DFT results

According to ωB97X-D3(BJ), the complex formed by HfCl$_4$ and SiH$_3$N(CH$_3$)$_2$ in the gas phase before they exchange ligands to produce Hf(N(CH$_3$)$_2$)Cl$_3$ and SiH$_3$Cl (multiplicity: singlet) has a ΔS with respect to the free reactants at 298 K and 1 bar of -179.9 J/(mol K) and a sum of Hirshfeld atomic charges Σq over the fragment from reactant 1 of -0.18 e. According to ωB97X-D3(BJ), an intermediate of the gas-phase silylation RhCp(CO)2 + SiH4 → Rh(SiH3)(CO)2 + CpH (S = 0, has the new Rh–Si bond and the Rh–C bond to be cleaved, lacks the other reacting bonds) has a ΔS with respect to the free reactants at 298 K and 1 bar of -139.3 J/(mol K), an internuclear distance R(Rh–H) of the additional bond between the two reactant fragments of 1.57 Å, a Rh-H Mayer bond order (extra bond between the reactants) of 0.80 and a sum of Hirshfeld atomic charges Σq over the fragment from reactant 1 of 0.13 e. At the ωB97X-D3(BJ) level, the pre-reaction complex in the gas-phase reaction of WCl$_5$ with Si(OCH$_3$)(OSiH$_3$)$_3$ to give W(OSi(OSiH$_3$)$_3$)Cl$_4$ and CH$_3$Cl (doublet; second reactant: a molecular model of a methoxy group; surface modeled: silica) shows a ΔS with respect to the free reactants at 298 K and 1 bar of -221.3 J/(mol K), a sum of Hirshfeld atomic charges Σq over the fragment from reactant 1 of -0.07 e and a total spin population on the atoms of the first reactant of 0.98. At the ωB97X-D3(BJ) level, the gas-phase complex formed between Si(OCH$_3$)$_3$(CH$_2$CH$_2$CH$_3$) and cyclic OSiH$_2$OSiH$_2$OSiH$_2$OSiH$_2$ before they react to yield Si(OCH$_3$)$_2$(CH$_2$CH$_2$CH$_3$)(OSiH$_2$OSiH$_2$OSiH$_2$OSiH$_2$OCH$_3$) (singlet; second reactant: a molecular model of a siloxane ring of four Si; surface modeled: silica) shows a ΔS with respect to the free reactants at 298 K and 1 bar of -209.3 J/(mol K) and a sum of Hirshfeld atomic charges Σq over the fragment from reactant 1 of 0.14 e. According to ωB97X-D3(BJ), the product complex of the gas-phase protolysis Cu(Me-amd) + CH3OH → Cu(CH3O) + HMe-amd (singlet; HMe-amd: N,N'-dimethylacetamidine, Me-amd: N,N'-dimethylacetamidinate) has a ΔS with respect to the free reactants at 298 K and 1 bar of -162.4 J/(mol K) and a sum of Hirshfeld atomic charges Σq over the fragment from reactant 1 of 0.37 e. At the ωB97X-D3(BJ) level, the product complex of the gas-phase reaction CoCp2 + SiH(NH2)3 → CoHCp + Si(NH2)3(cyclo[CHCHCHCHCH]) (doublet; second reactant: a molecular model of a hydride on nitride; surface modeled: silicon nitride) shows a ΔS with respect to the free reactants at 298 K and 1 bar of -161.0 J/(mol K), an internuclear distance R(Co–N) of the additional bond between the two reactant fragments of 1.99 Å, a Co-N Mayer bond order (extra bond between the reactants) of 0.48, a sum of Hirshfeld atomic charges Σq over the fragment from reactant 1 of -0.17 e and a total spin population on the atoms of the first reactant of 1.02. According to ωB97X-D3(BJ), the product complex of the gas-phase ligand exchange MoOCl3 + AlI3 → MoOCl2I + AlClI2 (doublet) has a ΔS with respect to the free reactants at 298 K and 1 bar of -187.1 J/(mol K), an internuclear distance R(Mo–I) of the additional bond between the two reactant fragments of 2.73 Å, a Mo-I Mayer bond order (extra bond between the reactants) of 0.80, an internuclear distance R(Cl–Al) of the additional bond between the two reactant fragments of 2.23 Å, a Cl-Al Mayer bond order (extra bond between the reactants) of 0.73 and a sum of Hirshfeld atomic charges Σq over the fragment from reactant 1 of -0.08 e. At the ωB97X-D3(BJ) level, the product complex of the gas-phase reaction Si(CH3)3(N(CH3)2) + HOSiH2OSiH2OH → Si(CH3)3(OSiH2OSiH2OH) + HN(CH3)2 (singlet; path: proton relay through the neighboring OH; second reactant: a molecular model of a pair of neighbouring silanols; surface modeled: silica) shows a ΔS with respect to the free reactants at 298 K and 1 bar of -190.8 J/(mol K) and a sum of Hirshfeld atomic charges Σq over the fragment from reactant 1 of 0.25 e.